## amorphous SiO2 with 4.1 OH/nm², band of the rock of CH3 bonded to C (mixed with the C-C stretch of CH3 bonded to C; the 2nd highest in wavenumber of 3 such; one mode per cell) at the reacting site after the step O-H* + SiMe3(OEt) → O-SiMe2(OEt)* + CH4, 1.5 nm² cell
GGA-PBEsol results
remark: not checked against measurements; one small patch, and a learned potential made the glass; the product may have lower forms; rough, from few k-points
IR band intensity per simulation cell (sum over both field directions parallel to the surface): 49 km/mol